Computed values

We ran r²SCAN0 on SrGa2S4 (strontium thiogallate) in Fddd and found that its theoretical energy band gap is 4.92 eV. Experiment gives it a band gap of 4.4 eV (orthorhombic).